Simulation summary

formula & functional & remark & result \\
\hline
RhAs/AlGaN2(000-1) & r2SCAN with HSE06 band edges & this method failed its lab check & n-SBH 1.82 eV; p-SBH 2.36 eV \\
Ni(111) on Y2SiO5(−111) (X2 oxyorthosilicate structure) & r2SCAN+rVV10 with HSE06 band edges & - & n-SBH 3.28 eV \\
monolayer ZrSe2 on TiN(110) & r2SCAN+rVV10 with HSE06 band edges & this method failed a lab check: a barrier's change between two contacts, against spectra & n-SBH 0.205 eV; p-SBH 0.837 eV \\
orthorhombic Nb3B4(001)/cubic BaF2(110) interface & r2SCAN+rVV10 with HSE06 band edges & this method failed a lab check: a barrier's change between two metals on one substrate & n-SBH 1.96 eV; p-SBH 6.88 eV \\